At the r²SCAN with half a core hole level, an O atom (of a hydroxyl; neighbours Zn at 2.09 Å (which has 4 O), Zn at 2.11 Å (4 O), In at 2.26 Å (6 O); H at 0.975 Å; 0.98 Å from the defect) at interstitial H (charge +1; as a hydroxyl; nearest metals Zn at 2.4 Å, In at 2.5 Å, Zn at 2.6 Å, Ga at 3.3 Å and Ga at 3.7 Å) in amorphous InGaZnO4 of low density (4.75 g/cm³) (remark: such values missed their lab check; a learned potential made the glass) shows a change in oxygen K-edge X-ray absorption onset energy from that of the same atom without the defect of 2.44 eV and a defect-induced shift of the same atom's O K-edge absorption centroid of 1.16 eV.
At the DD-RSH-CAM level, a Hf dopant on a Ta site (HfTa) in ferroelectric lithium tantalate in R3c, No. 161 (remark: spin-orbit coupling matters here, and is left out; less sure for a partly filled d or f shell; this method missed its lab check) shows a (3+/1−) charge transition level above the VBM of 1.89 eV and a (3+/1−) charge transition level below the CBM of 4.74 eV.
At the HSE06 on r²SCAN geometries level, an In atom (neighbours O at 2.09, 2.12, 2.16, 2.18, 2.19 and 2.21 Å; nearest metal Ga at 2.92 Å; 3.28 Å from the defect) at interstitial H (charge 0; as H on metal; nearest metals Zn at 1.8 Å, Ga at 2.2 Å, In at 3.2 Å, In at 3.3 Å and Ga at 3.3 Å) in amorphous In-Ga-Zn oxide (In:Ga:Zn = 1:2:1) (remark: a learned potential made the glass; the structure isn't a minimum in HSE06; this form is never the stable one in HSE06) shows a s-projected atomic spin population (PAW sphere) of -0.001 electrons, an α minus β p-electron population in the atom's PAW sphere of -0.001 electrons and a d spin density integrated over the atom's PAW sphere of 0.000 electrons.
At the ωB97X-D3(BJ) level, the transition state of the gas-phase reaction Ru(dmpd)2 + Si(OH)4 → Ru(OSi(OH)3)(dmpd) + Hdmpd (singlet path; second reactant: a molecular model of a silanol, in a model with no Si-H; surface modeled: silica; Hdmpd: 2,4-dimethyl-1,3-pentadiene, dmpd: 2,4-dimethylpentadienyl) shows an interatomic distance R(Ru-C) of the cleaving bond of 2.13 Å, an order of the breaking ruthenium-carbon bond from Mayer analysis of 1.87, an interatomic distance R(H-O) of the cleaving bond of 1.22 Å, an order of the breaking hydrogen-oxygen bond from Mayer analysis of 0.39, a length of the developing ruthenium–oxygen bond of 2.10 Å and a Ru–O Mayer bond order (forming bond) of 0.35.
According to r²SCAN with HSE06 band edges, a Mg dopant on a Zr site (MgZr) in ordered Hf0.5Zr0.5O2 in P21, No. 4 (chemically ordered alloy) has an E_ZPL (electron capture, initial charge 0) of 4.33 eV, a Franck–Condon shift for electron capture at charge 0 of 3.79 eV, an average phonon energy for electron capture in charge state 0 of 61 meV, a lower bound to the Huang-Rhys S factor for electron capture at a centre in charge state 0 of 61.9 and a classical energy barrier to non-radiative electron capture by the defect in charge state 0 of 0.02 eV.
At the PBEsol on HSE06 geometries level, a vacancy of Si next to interstitial H in 3C-SiC in F-43m (3C polytype, charge 0, spin 3/2, about C3v symmetry) (remark: such values missed their lab check; a state with opposed spins is lower; not HSE06's ground state; not corrected for spin contamination) shows a spin-spin dipolar zero-field splitting parameter D of 1028 MHz and an absolute value of the rhombic ZFS parameter E (spin-spin part) of 0.00 MHz.
According to r²SCAN+rVV10, Ga-doped tetragonal (P42/nmc) ZrO2 with Ga on 6.25% of cation sites and compensating vacancies on 1.56% of O sites (polar-phase (111) in-plane lattice, ε∥ = 0%, this phase in its lowest-energy epitaxial orientation, single quasirandom Zr30Ga2O63 supercell) has a mean Born charge of gallium of 3.31 e, a mean Born charge of zirconium of 5.39 e and a mean Born charge of oxygen of -2.67 e.
According to a collision-limit estimate on ωB97M-V//PBE0-D3(BJ), the gas-phase reaction NbCl4(NMe2) → NbCl4 + NMe2 (remark: not checked against measurements) has an upper-bound log10 k(p→∞) at 200 °C, with k in s⁻¹ of -5.8, an upper-bound log10 k(p→∞) at 300 °C, with k in s⁻¹ of -1.5 and an upper-bound log10 k(p→∞) at 400 °C, with k in s⁻¹ of 1.6.
At the rev-vdW-DF2//r²SCAN+rVV10 level, Ta(NtBu)(NEt2)3 adsorbed on amorphous Al2O3 with 7.2 OH per nm² (non-dissociative adsorption, θ = 0.45 nm⁻²) (remark: not checked against measurements; one small patch, and a learned potential made the glass; the surface is metastable, as it has a lower form; at best metastable, as a reacted form is lower in r2SCAN+rVV10) shows an adsorbate binding energy Eb (more negative = stronger binding) of -1.19 eV.
At the r²SCAN level, a single Cl-for-O substitution in an amorphous oxide with cation composition In:Ga:Zn = 2:3:1 (3-fold O site, pre-defect distances 1.85/2.02 Å to Ga and 2.09 Å to In) (remark: a learned potential made the glass; not checked against measurements; one site in one model; in a larger cell the conduction band may take its electrons) shows a (1+/1−) charge transition level below the CBM of -1.33 eV.
According to r²SCAN+rVV10//rev-vdW-DF2, the SiCl2CH3* fragmentation step giving CH3* + SiCl2* on an Ir(111) slab (remark: the same calculation in rev-vdW-DF2 missed its lab check) has a forward activation barrier from the adsorbed reactant of 0.56 eV.
At the PBE0-D3(BJ)/SMD//B3LYP-D4 level, the aqueous reaction HCl + Zr(OH)3(NHZrF3) → ZrF3Cl + Zr(OH)3(NH2) (undissociated molecules at 1 mol/L in pure water, no explicit solvent) (remark: checked against only a few measurements) shows a reaction free energy at 25 °C of -79.0 kJ/mol.
According to r²SCAN-D4//PBE0-D3(BJ), the gas-phase reaction WF6(PH3) → WF6 + PH3 (remark: this method missed its lab check; a ligand is only loosely held) has a BDE_298 of 0.6 kJ/mol.
According to r²SCAN with spin–orbit coupling, Cu5Sn2S7 in C2, No. 5 (crystal structure from r²SCAN, cell edges b, c, a in order of increasing length) has a ⟨vF⟩ of 3.03 ×10⁵ m/s.
According to PBE0-D3(BJ)//ωB97X-D3(BJ), the gas-phase dissociative ionization e⁻ + InH3(OMe2) → InH3⁺ (as loosely held pieces) + Me2O + 2 e⁻ (remark: not checked against measurements) has a 0 K thermochemical threshold energy of 9.99 eV.
According to r²SCAN+rVV10, the band of the antisymmetric Si-Cl stretch of Cl bonded to Si (2 modes per cell) at the reacting site after the step SiCl2(g) + Cl* → SiCl3* (at a surface Ge atom next to Si) on Si(001)-2x1 with a chemisorbed Cl layer (2.4 nm² surface cell) (remark: the product may have lower forms) has a harmonic freq. (intensity-weighted avg.) of 588 cm^-1.
At the RPBE//r²SCAN+rVV10 level, HF/β-Si3N4(0001) (adsorbed amount 1.3 nm⁻², surface groups before adsorption: 6.0 F/nm² and 6.0 NH/nm²) (1.50 nm² supercell) (remark: a rebuilt layer, which a real surface needn't reach) shows a vacuum-level shift ΔE_vac from the unmodified surface, with the slab-interior potential as reference of 0.07 eV.
At the B2GP-PLYP-D3(BJ)//ωB97X-D3(BJ) level, the gas-phase ion-pair formation e⁻ + tmeda → (CH3)2NCH2CH2N(CH2)CH3⁺ + H⁻ + e⁻ (parent molecule: tetramethylethylenediamine) (remark: not checked against measurements) shows a 0 K thermochemical threshold energy of 8.35 eV.
According to r²SCAN, cobalt disilicide in Fm-3m, No. 225 (C1 (fluorite) structure, hydrostatic pressure held at 4 GPa, pulled along [111] with the remaining stresses relaxed to that hydrostatic state, stress and strain zeroed after pressurization) (remark: the structure may change to another form before the highest stress) has a lowest vibrational frequency of a small supercell strained 17.5% in tension (rigid translations removed, imaginary shown as negative) of 2.49 THz and a lowest vibrational frequency of a small supercell strained 22.5% in tension (rigid translations removed, imaginary shown as negative) of 1.01 THz.
At the r²SCAN with spin–orbit coupling level, antiperovskite Ni3InN (crystal structure from r2SCAN) shows a ⟨vF⟩ of 3.77 ×10⁵ m/s.
At the HSE06 level, wurtzite-type AlN with magnesium substituted on 12.5% and silicon on 12.5% of the cation sites (cell and ions relaxed to zero stress, single Al36Mg6Si6N48 SQS cell) (remark: the same calculation in r2SCAN+rVV10 missed its lab check) shows an ion-clamped dielectric constant perpendicular to c of 4.16 and an ε∞,∥ of 4.34.
At the ωB97M-V//ωB97X-D3(BJ) level, the reaction Ni(CO)2(PH3)(g) + e⁻ → Ni(CO)2(g) + PH3⁺(g) + 2e⁻ (remark: not checked against measurements) shows a 0 K thermochemical threshold energy of 10.93 eV.
At the transition-state theory on HSE06-D3(BJ)//r²SCAN+rVV10 level, HfI4 adsorbed on a full inhibitor layer of acetic acid (bound by AcOH + OH* → C2H3O2* + H2O; 3.4 per nm²) on amorphous SiO2 surface with an OH density of 4.1 nm⁻² (surface cell area 1.45 nm²) (remark: not checked against measurements; one patch of a glass that a learned potential made; the slab has a lower form; with estimated vibrations) shows an Arrhenius parameter Ea of molecular desorption at 250 °C of 1.66 eV, a log10[k_des,mol (s⁻¹)] at 150 °C of -2.1, a log10[k_des,mol (s⁻¹)] at 250 °C of 1.7 and a log10[k_des,mol (s⁻¹)] at 350 °C of 4.2.
At the LC-ωPBE-D3(BJ)/SMD//B3LYP-D4 level, the reaction in which solvent water hydrolyzes the Ti–N bond of a Ti(OH)3-NHTi(OH)3 cluster mimicking an oxidized titanium nitride surface (hydrolyzed in pure water, 3 more waters included explicitly) (remark: this method missed its lab check; the metal has fewer neighbors than in many solids, so may react far more easily than its film; the metal may hold too few waters; ωB97M-V's barriers on metals are below measured ones; forms with a further bridge, which can be much lower, were left out) shows a ΔG‡(25 °C, largest rise from reactants or any earlier minimum) of 22.5 kJ/mol and a log10 of the Eyring rate constant per bond (s⁻¹) in pure water at 25 °C of 8.8.
At the r²SCAN+rVV10 level, a surface Mo atom (bonded to 10 Mo, and to Cl of the adsorbate; level with the adsorbate-free surface's top heavy atom; one of 6 alike) beside the adsorbed product of the step MoOCl4 → MoOCl3* + Cl* on pristine molybdenum (110) substrate (at a coverage of 0.89/nm²) (remark: the product may have lower forms) shows a min. Mo-Mo bond distance of 2.65 Å, a longest Mo–Mo bond length of 3.18 Å and a Mo–Cl bond length to the adsorbate of 2.51 Å.
At the r²SCAN+rVV10//rev-vdW-DF2 level, CH3N(CH3)CCH(ads) → N(CH3)2(ads) + CHC(ads) on mixed-terminated (Al/Ni) NiAl(110) (remark: the same calculation in rev-vdW-DF2 missed its lab check) shows a forward activation barrier from the adsorbed reactant of 0.78 eV and an apparent activation barrier, referenced to the gas-phase reactant of -1.95 eV.
At the PBEsol + defect scattering theory level, a Mn dopant on an Al site (MnAl) in ruthenium aluminide in Pm-3m, No. 221 (remark: not checked against measurements) shows a dilute-limit defect resistivity per at.% of 4.83 μΩ cm per at.%.
According to transition-state theory on r²SCAN+rVV10, the reaction Si-O + H2O → Si-OH + H-O of one molecule with one Si-O bond in borophosphosilicate glass (BPSG) with 3 B and 2 P atoms per 14 Si atoms (Si28B6P4O75 cell) (a single typical 1.64 Å bond between the attacked Si (bound to 4 O) and the leaving O (bound to 2 Si, bond angle 128°)) (remark: not checked against measurements; the glass is a bond-switching model; may be several orders of magnitude too high; a higher saddle may lie on the way; no tunnelling or back reaction) has a log₁₀ of the elementary-step rate constant in s⁻¹ once the molecule has reached the bond, at 25 °C of -15.5 and a base-10 logarithm of the per-bond reaction rate in s⁻¹ under equilibrium with the gas phase (p = 1 bar, T = 25 °C) of -15.6.
At the r²SCAN level, Al/Ta co-doped tetragonal ZrO2 (P42/nmc) with 3.12% Al and 3.12% Ta on the cation sites (cell and ions relaxed to zero stress, single Zr30AlTaO64 SQS cell) (remark: not checked against measurements) shows a mean high-frequency relative permittivity of 5.02.
At the r²SCAN+rVV10 level, Si/Ce co-doped tetragonal HfO2 (P42/nmc) with 6.25% Si and 6.25% Ce on the cation sites (cell and ions relaxed to zero stress, single Hf28Si2Ce2O64 SQS cell) (remark: the tetragonal cell is distorted, and is tetragonal only on average) shows an effective coordination number of Si of 4.0, a mean Si bond length of 1.657 Å, an effective coordination number of Hf of 6.2, a mean Hf bond length of 2.117 Å, an effective coordination number of Ce of 7.2 and a mean Ce bond length of 2.291 Å.
According to r²SCAN-D4//ωB97X-D3(BJ), the gas-phase dissociative electron attachment e⁻ + B(OH2) → B⁻ + H2O (remark: not checked against measurements; the neutral has a lower form) has a 0 K thermochemical threshold energy of -0.20 eV.
At the rev-vdW-DF2 level, the reaction Co(CH3NC(CH3)NCH2)* → Co* + CH3NC(CH3)NCH2* on Co/Si-terminated CoSi(100) shows a transition-state Co–N bond length for the bond being broken of 2.08 Å, an absolute value of the transition-state imaginary frequency, frozen slab of 52 cm^-1, a q_Bader(ads) at the TS of -1.02 e and a ZPE correction to Ea,fwd of -0.02 eV.